- Mg2HgIn in I4/mmm: r2SCAN calculated band gap 0.00 eV
- Mn3AgAu in P4/nmm: r2SCAN calculated band gap 0.00 eV
- Rb2TiF6 in P-3m1: HSE06 calculated band gap 7.20 eV
- RaZr4S8 in P2/m: r2SCAN calculated band gap 0.00 eV